Formula; Space group; Case; Theory; Remark; Result
GaIr₂Ca₃; R3̄c, No. 167; neutral Ir self-interstitial (Irᵢ), supercell size: 24 atoms; PBEsol; -; near-Fermi-level density of states (DOS, window half-width ≈ 0.4 eV) 0.494 states/eV per atom
PtSbSe; Pmn2₁, No. 31; (010) face, 15.5 Å thick film; HSE06; -; calculated band gap 0.00 eV
Sc₆SbSe₅; C2/m, No. 12; (010) face, 5.8 Å thick film; PET-OMat-S (machine-learned potential); -; surface formation energy 0.81 J/m²
SnPdS₄; C2/m, No. 12; neutral Sn-on-Pd antisite (Sn(Pd)), 36-atom host supercell, chemical potentials taken from the elemental phases; LDA; doubtful: it includes the strain energy of another functional's geometry; energy of formation -0.51 eV
Ta2NbN3; P-6; Pb substituting for Nb, 1 in 6; r2SCAN; -; ΔE_sub 8.09 eV
IrNb; Pmma, No. 51; -; HSE06; doubtful: it includes the strain energy of another functional's geometry; enthalpy of formation -0.64 eV atom⁻¹
Ge₃Si₂C; P3m1, No. 156; (112̄0) face, 7.3 Å thick film; GAM; doubtful: it includes the strain energy of another functional's geometry; surface formation energy 0.26 J/m²
Mn3Si4; I4/mmm; -; HSE06; -; net magnetization 0.13 μB per atom
InAl2NP2; I-4m2; neutral Li interstitial, 30-atom cell, from the pure elements; MACE-MPA-0 (machine-learned potential); -; energy of formation -0.38 eV
MnFe2Ni; P3m1; (11-20) surface, 6.1 Å film; HSE12s; -; "near-Fermi-level density of states (DOS, window half-width ≈ 0.2 eV) 0.288 states/eV per atom; spin polarisation near the Fermi level -0.52 %; maximum spin magnetic moment on a single atom 4.475 Bohr magnetons"
InRu₄Sc₅; P4/mmm, No. 123; (110) face, 9.1 Å thick film; r2SCAN; -; surface formation energy 1.85 J/m²
AlMo₄S₈; I4̄m2, No. 119; (001) face, 14.5 Å thick film; HSE06; doubtful: it includes the strain energy of another functional's geometry; surface formation energy 0.40 J/m²
RbMgCl₃ (rubidium magnesium chloride); P6₃/mmc, No. 194; -; DD-r2SCANH; -; "calculated largest energy gap near the Fermi level 8.507 eV; calculated highest occupied to lowest unoccupied eigenvalue gap 8.507 eV"
TiZrBa₂N₄; P4mm, No. 99; substitutional O on the N site (O(N)) (next to 1 Zr), on 1 of 16 sublattice sites; PBE0; doubtful; "calculated largest energy gap near the Fermi level 1.799 eV; net spin magnetization integrated over the cell 0.250 Bohr magnetons; maximum spin magnetic moment on a single atom 0.006 Bohr magnetons"
Pt₃YP; Pm, No. 6; substitutional S on the P site (S(P)), on 1 of 6 sublattice sites; PET-MAD-S 1.6 (machine-learned potential); -; ΔE_sub 1.23 eV
A15 triniobium aluminide; Pm3̄n, No. 223; substitutional Cr on the Al site (Cr(Al)), on 1 of 16 sublattice sites; vdW-DF3-opt1; -; near-Fermi-level density of states (DOS, window half-width ≈ 0.4 eV) 1.203 states/eV per atom
HfVS2Te2; P2/m; Sb substituting for Te, 1 in 8; HSEsol; -; "net spin magnetization integrated over the cell 5.987 Bohr magnetons; maximum spin magnetic moment on a single atom 1.729 Bohr magnetons"
AlCoHf; P31m, No. 157; neutral Hf-on-Al antisite (Hf(Al)), supercell size: 27 atoms; r2SCAN+rVV10; -; near-Fermi-level density of states (DOS, window half-width ≈ 0.4 eV) 0.618 states/eV per atom
Pd₄YP₂; P4₂/mnm, No. 136; neutral missing Pd atom (V(Pd)), 28-atom host supercell, chemical potentials taken from the elemental phases; r2SCAN+rVV10; doubtful: it includes the strain energy of another functional's geometry; energy of formation 1.19 eV
NiCo₂Al₁₂; C2/m, No. 12; -; r2SCAN; -; enthalpy of formation -0.17 eV atom⁻¹
Ir₃HfCa₂; P6₃/mmc, No. 194; neutral missing Ca atom (V(Ca)), 36-atom host supercell, chemical potentials taken from the elemental phases; PBEsol; -; energy of formation 2.37 eV
CuPt₂; -; (0001) slab, ~13 Å thick; HSE12s; -; work function φ 5.81 eV
PdKCsH₄; I4̄m2, No. 119; (100) face, 15.2 Å thick film; r2SCAN; -; surface formation energy 0.15 J/m²
wolframite-type nickel molybdate; -; substitutional Si on the O site (Si(O)) (next to 2 Mo and 1 Ni), on 1 of 32 sublattice sites; r2SCAN+rVV10; not the ground state; "net spin magnetization integrated over the cell 12 Bohr magnetons; maximum spin magnetic moment on a single atom 1.609 Bohr magnetons"
Ag4Cu5; Cm; Pd substituting for Cu (site 2 of 5), 1 in 20; HSE06; -; near-Fermi-level density of states (DOS, window half-width ≈ 0.4 eV) 0.242 states/eV per atom
ZrSc₃O; Pm3̄m, No. 221; neutral Sc self-interstitial (Scᵢ), supercell size: 35 atoms; PBEsol; -; near-Fermi-level density of states (DOS, window half-width ≈ 0.4 eV) 1.056 states/eV per atom
Pt₃Fe; P6₃/mmc, No. 194; neutral missing Pt atom (V(Pt)), supercell size: 24 atoms; vdW-DF2; doubtful; net spin magnetization integrated over the cell 24.26 Bohr magnetons
Cu₂NiCo₄; R3̄m, No. 166; (112̄0) face, 6.2 Å thick film; mTASK; -; work function φ 3.80 eV
GaIn₈Mg₆; R3̄, No. 148; -; PBEsol; without LO-TO splitting; maximum zone-center phonon frequency (no LO-TO splitting) 245 1/cm
CuGeAsSe; R3m, No. 160; neutral Se self-interstitial (Seᵢ), 28-atom host supercell, chemical potentials taken from the elemental phases; PBEsol; -; energy of formation 1.67 eV
Ga₅CuPd₆; P2/m, No. 10; (001) face, 18.4 Å thick film; HSE06; -; calculated band gap 0.00 eV
Sc3CoIn; P63/mmc; -; PET-OMat-S (machine-learned potential); -; lowest Γ-point phonon frequency excluding acoustic modes (imaginary reported as negative) 55.77 1/cm